Simulation summary

According to HSE06 hybrid DFT, Au₃Ag₇Ga [P3] has a density of states within about 0.4 eV of the Fermi energy of 0.243 states/eV per atom.
At the GGA-PBEsol level, Co substituting for Ni in Pd7Ni [Fm-3m] (1 in 4) (remark: doubtful) shows a net μ_spin per cell of 11.9 Bohr magnetons.